Simulation summary

At the HSE06 level, TiTa5Al2 intermetallic (space group No. 115) (constrained to the TiMo5Al2 lattice) shows a density of electronic states g(E) within roughly 0.2 eV on either side of the Fermi level of 0.805 states/eV per atom.
According to r2SCAN, AuSn4 (space group I41/a) has a density of electronic states g(E) within roughly 0.2 eV on either side of the Fermi level of 0.478 states/eV per atom and an energy relative to the Ccce phase of 46.91 meV atom⁻¹.
According to optPBE-vdW, V4Ni3Co intermetallic (space group No. 123) has a density of electronic states g(E) within roughly 0.2 eV on either side of the Fermi level of 1.460 states/eV per atom.
According to PBEsol, HfTaZr (space group P4/nmm) has a density of electronic states g(E) within roughly 0.2 eV on either side of the Fermi level of 1.613 states/eV per atom and an energy relative to the P3m1 phase of 15.71 meV atom⁻¹.
At the r2SCAN level, TaMo6 intermetallic (space group No. 69) shows a density of electronic states g(E) within roughly 0.2 eV on either side of the Fermi level of 0.478 states/eV per atom.
According to LDA, ZrPt2Se3Te3 (space group No. 157) (constrained to the TiPt2Se3Te3 lattice) has a density of electronic states g(E) within roughly 0.2 eV on either side of the Fermi level of 0.173 states/eV per atom.
At the PBEsol level, Sr2TaO4 (strontium tantalum oxide) (space group No. 139) shows a density of electronic states g(E) within roughly 0.2 eV on either side of the Fermi level of 0.347 states/eV per atom, a shear modulus (VRH average) of 61.83 GPa, an E_Hill of 162.2 GPa, an elastic stiffness coefficient c11 of 286.6 GPa, an elastic stiffness coefficient c12 of 50.67 GPa and an elastic stiffness coefficient c13 of 92.06 GPa.
At the vdW-DF-cx level, FePd (iron palladium) (space group No. 166) shows a density of electronic states g(E) within roughly 0.2 eV on either side of the Fermi level of 0.864 states/eV per atom, a mean magnitude of the group velocity on the Fermi surface of 3.788 10⁵ m/s, a spin polarisation near the Fermi level of -68.17 %, a highest spin moment of any atom of 2.824 μB and an energy relative to the CsCl-type phase of -65.19 meV atom⁻¹. In experiments on FePd (CuAuI type, P4/mmm), the ordered moment is 2.85 μB (for Fe).
At the HSE06 level, CrPt4Ni3 (space group I4/mmm) (-1.2% uniaxial strain along [001]) shows a density of electronic states g(E) within roughly 0.2 eV on either side of the Fermi level of 0.384 states/eV per atom, a spin polarisation near the Fermi level of -44.49 % and a highest spin moment of any atom of 3.010 μB.
At the PBEsol level, Y2Ni3AlGe4 (yttrium nickel aluminum germanide) (space group No. 115) (remark: doubtful) shows a density of electronic states g(E) within roughly 0.2 eV on either side of the Fermi level of 0.321 states/eV per atom.
According to HISS, Sn6CO2 (space group No. 162) has a density of electronic states g(E) within roughly 0.2 eV on either side of the Fermi level of 0.283 states/eV per atom.
At the HSEsol level, RhGe2 (rhodium germanide) (space group No. 225) shows a density of electronic states g(E) within roughly 0.2 eV on either side of the Fermi level of 0.318 states/eV per atom and a mean magnitude of the group velocity on the Fermi surface of 9.322 10⁵ m/s.
At the HISS level, Y2Mn3OsSi4 (yttrium manganese osmium silicide) (space group No. 115) shows a density of electronic states g(E) within roughly 0.2 eV on either side of the Fermi level of 0.302 states/eV per atom, a spin polarisation near the Fermi level of -45.84 % and a highest spin moment of any atom of 4.228 μB.
At the r2SCAN+rVV10 level, Co2CuAl3 intermetallic (space group No. 123) (+0.75% isotropic strain within the (100) plane) shows a density of electronic states g(E) within roughly 0.2 eV on either side of the Fermi level of 0.372 states/eV per atom, an energy difference ΔE with respect to the unstrained lattice of 1.202 meV atom⁻¹ and a mean in-plane normal stress in the tension-positive convention of 2.199 GPa.
At the BLYP level, V5Ru4Pt intermetallic (space group No. 123) shows a density of electronic states g(E) within roughly 0.2 eV on either side of the Fermi level of 1.524 states/eV per atom, a spin polarisation near the Fermi level of 36.72 % and a highest spin moment of any atom of 0.958 μB.
At the PBEsol level, Mn5Fe intermetallic (space group No. 8) (+1.6% isotropic strain within the (100) plane) shows a density of electronic states g(E) within roughly 0.2 eV on either side of the Fermi level of 1.254 states/eV per atom, an energy difference ΔE with respect to the unstrained lattice of 8.965 meV atom⁻¹ and a mean in-plane normal stress in the tension-positive convention of 8.311 GPa.